Simulation summary

Within RPBE, a single zirconium adatom on a bare TiN(100) surface (remark: the same calculation in r2SCAN+rVV10 missed its lab check on metal adatoms; the program warned about an electronic state) is found to have an adatom binding energy relative to the free atom (negative = bound) of -3.026 eV.